DFT results

TM run on Nb2W in I4/mmm finished: mean atomic volume = 17.1 Å^3/atom
PET-OMat-S (machine-learned potential) run on MgCaS2 in P4/mmm finished: mean atomic volume = 20.8 Å^3/atom
DFT-PBEsol run on Ca4PCl5 in C2/m, [100] axis strained uniaxially by -2% finished: mean atomic volume = 26.4 Å^3/atom
PET-MAD-S 1.6 (machine-learned potential) run on K2RbP in Fm-3m finished: mean atomic volume = 31.9 Å^3/atom